First-principles data

O interstitial near the amorphous Al<sub>2</sub>O<sub>3</sub>/monolayer MoS<sub>2</sub> interface, 0.4 Å into the monolayer MoS2 from interface 1, bonded to 1 S at charge 0, bonded to 2 Al + 1 H at charge -2 by TASK (remark: one site in one model; includes a wider rearrangement of the stack; the defect moves or rebonds away from this site; not converged with the cell's size; its depth differs with its charge; the same calculation in HSE06 missed its lab check) -> Hubbard U of the defect level, U_eff, with q = -1 as the middle charge state -1.69 eV
β-Si<sub>3</sub>N<sub>4</sub>(0001) with 6.0 NH<sub>2</sub>/nm² and 6.0 NH/nm², gain peak (mostly the bend of NH bonded to two Si; the lower in wavenumber of 2 such) in the infrared difference spectrum (after less before, reacting groups only, field normal to the surface, 20 cm-1 line width) of the step N-H* + B2H6 → N-B2H5* + H2, cell covering 1.5 square nanometres by r²SCAN+rVV10 (remark: not checked against measurements; the product may have lower forms) -> gain in integrated IR intensity per cell, taken as that of one line of matching height 11 km/mol
isolated slab with 8 metal-atom layers built from bulk ferroelectric Pca21 ZrO<sub>2</sub> in the (011) orientation, uncapped clean surfaces, c-axis polar by r²SCAN+rVV10 (remark: not checked against measurements; it may have no barrier to the lower form; only metastable) -> mean bond length of oxygen with 2 cation neighbours on the positively polarised face 2.01 Å, average net atomic charge (Bader) of oxygen with 2 cation neighbors at the polarization's positive face -1.28 e, mean bond length of oxygen with 3 cation neighbours on the positively polarised face 2.15 Å, average net atomic charge (Bader) of oxygen with 3 cation neighbors at the polarization's positive face -1.33 e
θ-Al2O3 (C2/m), vacancy of Al, on the Al site with 4 O neighbours at a mean 1.77 Å, net spin 1 μB at charge -2 and 0 μB at charge -3 by hybrid DFT (HSE06) (remark: an unsure charge correction; such values missed their lab check) -> energy released on relaxing charge state -2 from the equilibrium geometry of charge state -3 to its own 1.38 eV, Huang-Rhys parameter for charge state -2, from the relaxed geometry of charge state -3 20, effective vibrational energy ħΩ of the charge -2 state along the -2/-3 configuration coordinate 60 meV, energy released on relaxing charge state -3 from the equilibrium geometry of charge state -2 to its own 1.50 eV, Huang-Rhys parameter for charge state -3, from the relaxed geometry of charge state -2 21, effective vibrational energy ħΩ of the charge -3 state along the -2/-3 configuration coordinate 65 meV
zinc-blende SiGe (F-43m, No. 216), Ag-on-Si substitution (AgSi), an ordered alloy, charge +1, spin 1, about Cs symmetry, nucleus: Si with 4 Ge at 2.38 to 2.40 Å, 6.21 Å from the atom with the most spin, mean of 2 alike by DD-PBE0 on HSE06 geometries -> spin density integrated over the atom's Voronoi cell 0.037 electrons
GaAs (110) (clean surface, in-plane strain +3.0%), reaction PH3(g) → PH2* + H* (dissociative adsorption; PH2 goes to the Ga atom and H to the As atom) at two bonded surface atoms (bare Ga and bare As), cell cross-section 1.44 nm² parallel to the surface by transition-state theory on r²SCAN+rVV10 (remark: this method missed its lab check on barriers) -> log10 of the reaction rate per free site in s⁻¹ from the gas at 1 Torr and 400 °C -1.0, log10 of the reaction rate per free site in s⁻¹ from the gas at 1 Torr and 550 °C -0.4, log10 of the reaction rate per free site in s⁻¹ from the gas at 1 Torr and 700 °C 0.2, lg(k/s⁻¹), adsorbed state → TS, at 400 °C 3.5, lg(k/s⁻¹), adsorbed state → TS, at 550 °C 5.1, lg(k/s⁻¹), adsorbed state → TS, at 700 °C 6.2
α-cristobalite SiO<sub>2</sub>(101) surface with 2.4 OSi(CH3)3 and 2.4 OH groups per nm², reacted COS (turned into C2H3OS (with CH3 from the slab, on Si)), coverage 0.61 × 10¹⁴ cm⁻² by r²SCAN on r²SCAN+rVV10 geometries (remark: one of several forms of this termination; other products may be lower) -> adsorbate-induced vacuum level shift relative to the adsorbate-free surface 0.31 eV
the reaction 2 Co(iPr-amd)2(g) + SiH2I2(g) → Co2Si(s) + 2 HiPr-amd(g) + 2 CH3CH(CH3)NCCH2(g) + 2 CH3CN(g) + C2H4(g) + 2 H2(g) + 2 HI(g), HiPr-amd: N,N'-diisopropylacetamidine, iPr-amd: N,N'-diisopropylacetamidinate by ωB97M-V with measured sublimation enthalpies and rev-vdW-DF2's formation energy of the solid (remark: this method missed its lab check) -> ΔH(298 K) of reaction 4.49 eV
4H-silicon carbide, vanadium-on-Si substitution, 4H polytype, charge 0, spin 1/2, on the quasi-cubic site of Si, about Cs symmetry, nucleus: V with 4 C at 1.95 to 1.99 Å, part of the defect and with the most spin by r²SCAN on HSE06 geometries -> spin density integrated over the atom's Voronoi cell 0.975 electrons
cleavage of the Si–O bond in the Sn silicate model cluster Si(OH)<sub>3</sub>-OSn(OH)<sub>3</sub> by aqueous HF, 1 M etchant, 3 more waters treated explicitly, associative channel by ωB97M-V/SMD//B3LYP-D4 (remark: this method missed its lab check; includes the metal's uptake of water; the metal may hold too few waters; forms with a further bridge, which can be much lower, were left out) -> electronic energy ΔE of the first TS (formation of the silicon-fluorine bond) with the isolated reactants as zero -90.1 kJ/mol, first-intermediate (adduct) electronic energy relative to the free reactants -100.4 kJ/mol, relative electronic energy of TS2 (2 H transfers, separated reactants as zero) -74.0 kJ/mol, electronic energy of the adduct intermediate IM2 with respect to the separated reactants -123.0 kJ/mol, ΔE<sub>el</sub> of the Si–O bond-breaking transition state TS3 vs. separated reactants -101.7 kJ/mol
N diffusion along the coincidence interface of Rh(111) with O-terminated α-quartz SiO2(0001), matched at 13:4 surface cells, rotated by 13.9°, SiO2 strained by -1.5% and -1.5% by RPBE (remark: the same calculation in r2SCAN missed its lab check; an idealized interface) -> relative energy of substitutional N, referenced to the most stable N state there 0.21 eV
alpha-germanium, S on a lattice site adjacent to Ga on a lattice site (SGe–GaGe), net magnetization 1 μB (q = 0), 0 μB (q = -1) by HISS (remark: it has rearranged away from the named sites; one vibration describes it poorly; such values missed their lab check) -> Huang-Rhys parameter for charge state 0, from the relaxed geometry of charge state -1 45, effective vibrational energy ħΩ of the charge 0 state along the 0/-1 configuration coordinate 14 meV, Huang-Rhys parameter for charge state -1, from the relaxed geometry of charge state 0 23, effective vibrational energy ħΩ of the charge -1 state along the 0/-1 configuration coordinate 13 meV, 0 K emission peak width (FWHM) for capture of a VBM hole by the -1 charge state 0.18 eV
GaN(0001) at an Cl coverage of 3/4 relative to the outermost Ga atoms, one impact of a neutral 35 eV Ar atom, along the normal, straight-in line passing 1.42 Å from Cl (z = +1.8 Å) and 0.16 Å from Ga (z = −0.1 Å), z from the top, slab at 0 K by r²SCAN+rVV10 on r²SCAN geometries (remark: not checked against measurements; one trajectory, not a mean) -> E<sub>final</sub> − E<sub>initial</sub> (relaxed slab + outgoing species at rest vs. untouched slab + free projectile) 3.79 eV
monoclinic hafnium oxide (P2<sub>1</sub>/c, No. 14), Si-on-Hf substitution adjacent to a Nb-on-Hf substitution (SiHf–NbHf), μ<sub>tot</sub>(q = 0) = 1 μB, μ<sub>tot</sub>(q = -1) = 2 μB, q = -1 in a metastable atomic configuration by DD-r²SCAN -> ΔQ (0/-1) 1.51 amu^½ Å, maximum atomic displacement between charge states 0 and -1 0.14 Å
amorphous oxide of In and Ga in the atomic ratio 2:1, O atom (bonded to 3 Ga at 1.85 to 1.87 Å), no defects, quench #5 by DFT (r2SCAN) (remark: such values missed their lab check; a learned potential made the glass) -> ¹⁷O C_Q 5.11 MHz, EFG asymmetry parameter η 0.60
gas-phase reaction SiF<sub>4</sub> + CH<sub>3</sub>CH(CH<sub>3</sub>)OH → SiF<sub>3</sub>OCH(CH<sub>3</sub>)<sub>2</sub> + HF by ωB97X-D3(BJ) -> interatomic distance R(Si-O) of the newly created bond in the first product 1.60 Å, MBO of the newly formed Si–O bond in product 1 1.31, Hirshfeld stockholder charge on the first product's silicon atom 0.62 e, r(H–F) for the bond formed in the second product 0.93 Å, second-product Mayer bond order for the newly created H–F bond 0.97
antiferrodistortive strontium titanate, Ni-on-Ti substitution (NiTi), net magnetization 0 μB (q = 0), 1 μB (q = -1) by HISS (remark: one charge is never the lowest (negative U); depends on the cell's size; may include a distortion of the host itself; such values missed their lab check) -> energy released on relaxing charge state 0 from the equilibrium geometry of charge state -1 to its own 1.27 eV, Huang-Rhys parameter for charge state 0, from the relaxed geometry of charge state -1 27, effective vibrational energy ħΩ of the charge 0 state along the 0/-1 configuration coordinate 40 meV, energy released on relaxing charge state -1 from the equilibrium geometry of charge state 0 to its own 1.41 eV, Huang-Rhys parameter for charge state -1, from the relaxed geometry of charge state 0 27, effective vibrational energy ħΩ of the charge -1 state along the 0/-1 configuration coordinate 46 meV
H<sub>2</sub>O<sub>2</sub>-mediated Ga-N cleavage of cluster GaF<sub>2</sub>(H<sub>2</sub>O)-NHGa(OH)<sub>2</sub>(H<sub>2</sub>O) (modelling GaN) in aqueous solution, O-O bond kept, microsolvated by 3 extra waters, 1 mol/L etchant, metal binds the entering ligand first by LC-ωPBE-D3(BJ)/SMD//B3LYP-D4 (remark: this method missed its lab check; the change with temperature is unreliable; the metal has fewer neighbors than in many solids, so may react far more easily than its film; the metal may hold too few waters; ωB97M-V's barriers on metals are below measured ones; forms with a further bridge, which can be much lower, were left out) -> log10 of the per-bond transition state theory rate in s⁻¹ at 80 °C in 1 M etchant -0.9
luzonite-type Ga<sub>3</sub>AlAs<sub>4</sub>, interstitial Cr (Cr<sub>i</sub>), ordered alloy by DFT (r2SCAN) -> QTAIM charge of the Cr atom with the defect in the +1 charge state 0.77 e
gaseous MnCp(CO)(PH3)⁻, doublet, anion of: carbonyl(cyclopentadienyl)(phosphine)manganese by B2GP-PLYP-D3(BJ)//ωB97X-D3(BJ) (remark: the quartet is spin-contaminated, so the true gap may differ much; spin-contaminated) -> ΔE<sub>elec</sub> (quartet − doublet) 0.97 eV
bixbyite yttrium oxide, Fe-on-Y substitution (FeY), Y site type: 6 × O at mean 2.28 Å, spin polarization 4 μB at q = +1 and 5 μB at q = 0 by DFT (r2SCAN) (remark: this method missed its lab check) -> donor level (+1/0) above E<sub>v</sub> 0.81 eV, donor level (+1/0) below E<sub>c</sub> 3.86 eV
Mn at the bcc Mo Σ13 (510)[001] symmetric tilt boundary, 0.76 nm² per solute atom by RPBE (remark: only its sign in r2SCAN was checked against measurements) -> Δ(2γ_int) per solute atom in the Rice-Wang model, solute in the as-cleaved position (negative = embrittling) -0.37 eV
F/Ru(0001) at a coverage of 1.3 atoms/nm², recoil ejection of F from the surface, fluorine at the very top of the slab, attached through 3 F–Ru bonds, recoiling perpendicularly outward, 0 K, 0.76 nm² cell by r²SCAN+rVV10 on r²SCAN geometries (remark: the same calculation in r2SCAN missed its lab check on differences between elements' cohesive energies) -> unrelaxed removal energy of neutral F (all atoms fixed) 4.26 eV
gas-phase ligand exchange ScCp2Cl + Zn(C2H5)2 → Sc(C2H5)Cp2 + Zn(C2H5)Cl by PW6B95-D3(BJ)//ωB97X-D3(BJ) (remark: not checked against measurements) -> enthalpy change of the reaction at 298 K 55.5 kJ/mol